Simulation summary

- subsurface interstitial O under the Si-terminated hexagonal MoSi2(10-11) surface, the most weakly bound atom of an adsorbed layer of 9.8 O atoms/nm² (7 per cell), with the others left on the surface, most stable site up to 2.15 Å deep: rev-vdW-DF2 (remark: the layer reconstructs the surface, and other reconstructions may be lower; a whole plane shifted sideways, so it may depend on the slab's size; metastable, as a structure with a displaced host atom lies lower) O height above the topmost atoms of the clean surface 0.23 Å, nearest-neighbor O–Si distance 1.69 Å, nearest-neighbor O–Mo distance 2.16 Å, distance from O to its nearest O neighbor in the adlayer 2.32 Å, Bader charge of the oxygen atom -1.58 e
- subsurface interstitial O under the Ru(10-10) surface, the most weakly bound atom of an adsorbed layer of 10.1 O atoms/nm² (7 per cell), with the others left on the surface, most stable site up to 2.15 Å deep: rev-vdW-DF2 O height above the topmost atoms of the clean surface -0.57 Å, nearest-neighbor O–Ru distance 1.90 Å, r(O–O) to the nearest neighbouring O atom 2.33 Å, distance from O to its nearest O neighbor in the adlayer 2.33 Å, Bader charge of the oxygen atom -0.92 e
- transition state of oxygen in-diffusion at the silicon-terminated ZrSi2(021) surface, axes c < a < b, the most weakly bound atom of an adsorbed layer of 4.9 O atoms/nm² (3 per cell), with the others left on the surface, between its most stable site on the surface and that up to 2.58 Å deep: rev-vdW-DF2 O height above the topmost atoms of the clean surface -2.33 Å, nearest-neighbor O–Si distance 1.78 Å, nearest-neighbor O–Zr distance 2.21 Å, distance from O to its nearest O neighbor in the adlayer 3.44 Å, Bader charge of the oxygen atom -1.59 e
- the transition state for diffusion of O into the Sc-terminated ScSi(010) surface, axes c < a < b, 1.7 O atoms/nm², between its most stable site up to 2.15 Å deep and that 2.15 to 4.3 Å deep: rev-vdW-DF2 (remark: run without spin, though it may be magnetic) O height above the topmost atoms of the clean surface -2.97 Å, nearest-neighbor O–Si distance 1.74 Å, nearest-neighbor O–Sc distance 2.09 Å, Bader charge of the oxygen atom -1.55 e
- TS for O hopping inward at Ni(111) in its ferromagnetic state, the weakest-bound atom of a 4.2 O atoms/nm² adlayer (2 per cell), others kept on the surface, between its most stable site within 2.15 Å below the surface and that 2.15–4.3 Å deep: rev-vdW-DF2 O height above the topmost atoms of the clean surface -1.77 Å, nearest-neighbor O–Ni distance 1.72 Å, distance from O to its nearest O neighbor in the adlayer 3.00 Å, Bader charge of the oxygen atom -0.89 e, change in the total magnetic moment of the slab -1.1 Bohr magnetons